DFT results

The (100) face of BaGaAlTe4 (P4/nbm, tetragonal) (film 8.4 angstroms in thickness) was studied in r²SCAN, where its surface energy equals 0.22 J/m².

Experimentally, CdSnAs2 (I-42d) has a = 6.089, c = 11.925 Å (chalcopyrite, 298 K). Within r²SCAN, chalcopyrite cadmium tin arsenide (I-42d, tetragonal) is found to have a lattice constant a of 6.158 Å and a lattice constant c of 12.00 Å.

The (100) face of Mo4Cr3 (I4/mmm, tetragonal) (film 6.0 angstroms in thickness) was studied in LDA, where its density of states within about 0.2 eV of the Fermi level equals 1.311 states/eV per atom.

A neutral In_i center in Sr6AgIn (C2/m, monoclinic) (32-atom cell, chemical potentials of the pure elements) was studied in r²SCAN, where its formation energy equals -0.63 eV.

Within HSE, O substituting for P (site 1 of 3) in AlB4P3As2 (R3m) (1 in 12) (remark: doubtful: it includes the strain energy of another functional's geometry) is found to have a substitution energy of 0.14 eV.

Fe3S8 (R-3) was studied in GGA-PBEsol, where its lattice constant a equals 7.661 Å and its lattice constant c equals 9.265 Å.

A Pb_Na center in NaBaAgSnSe4 (I-4, tetragonal) (sublattice concentration 1/4) was studied in r²SCAN, where its substitution energy equals 2.51 eV.

Rh substituting for W in CaWO4 (I41/a) (25% Rh) was studied in rVV10, where its net spin moment of the cell equals 1.001 μB and its largest spin moment on one atom equals 0.408 μB.

A neutral V_As center (next to 3 Al and 1 Ga) in ordered Ga0.25Al0.75P0.25As0.75 (P3m1, trigonal) (32-atom host supercell) was studied in r²SCAN, where its mean outward shift of the defect site's first shell of neighbours equals -0.144 Å and its largest shift of a host atom equals 0.453 Å.

A neutral Ag_Cu center (site 2 of 2) in AgCu2BiF8 (I-4, tetragonal) (24-atom host supercell) was studied in HSE, where its calculated gap between filled and empty levels equals 0.867 eV, its net spin moment of the cell equals 4 μB and its largest spin moment on one atom equals 0.828 μB.

Within GGA-PBEsol, Ti6CrMn5 (Cmmm, orthorhombic) is found to have a volume of 12.9 Å³ per atom.

Within GGA-PBEsol, a Si_Al center (site 2 of 5) in La2AuAl7 (P4mm, tetragonal) (sublattice concentration 1/28) is found to have a density of states within about 0.4 eV of the Fermi level of 0.426 states/eV per atom.

Within GGA-PBEsol, a neutral V vacancy in VNbCSn (P-6m2) (32-atom cell, from the pure elements) is found to have a formation energy of 2.62 eV.

Within MACE-MPA-0 (machine-learned potential), a neutral Li_i center in InHS (P-1, triclinic) (24-atom cell, chemical potentials of the pure elements) (remark: doubtful: it includes the strain energy of another functional's geometry) is found to have a formation energy of -1.30 eV.

P substituting for B in IrNi2InB (P2/m) (1 in 6) was studied in GGA-PBEsol, where its lattice constant a equals 3.998 Å, its lattice constant b equals 3.917 Å, its lattice constant c equals 4.116 Å, its mean distance from the doped site to its 6 nearest neighbours equals 2.199 Å and its change in volume per atom equals 2.524 %.

The (11-20) face of Ti4GaC2Se (P-6m2, hexagonal) (film 6.3 angstroms in thickness) was studied in GGA-PBEsol, where its calculated band gap equals 0.00 eV.

Ta2Ni9Al (P4/mmm, tetragonal) was studied in r²SCAN, where its lattice constant a equals 3.613 Å and its lattice constant c equals 10.74 Å.

Within optB88-vdW, a neutral V_Se center (site 1 of 4) in ordered Ga0.5Al0.5Te0.5Se0.5 (P3m1, trigonal) (48-atom cell, chemical potentials of the pure elements) (remark: doubtful: it includes the strain energy of another functional's geometry) is found to have a formation energy of 2.84 eV.

Al2NP (Pmc21) was studied in HISS, where its calculated smallest direct gap equals 1.998 eV and its hole mass (harmonic mean over directions) equals 0.433 m_e.

A neutral Pd_Ga center in Ba2RhPdGa (P4/nmm, tetragonal) (30-atom cell, chemical potentials of the pure elements) was studied in r²SCAN, where its formation energy equals 1.62 eV.

LiBaBi (P4/nmm) was studied in SevenNet-0 (machine-learned potential), where its volume equals 32.4 Å³ per atom.

The (101) face of U3Si (triuranium silicide) (I4/mcm, tetragonal) (film 7.3 angstroms in thickness) was studied in HSE, where its work function equals 3.36 eV.

Within HSE12s, the (110) surface of BaInTaO5 (C2/c) (11.0 Å film) is found to have a calculated band gap of 4.46 eV.

Within r²SCAN, a Sn_Al center in PtPd2Al (Fmmm, orthorhombic) (sublattice concentration 1/8) is found to have a density of states within about 0.4 eV of the Fermi level of 0.526 states/eV per atom.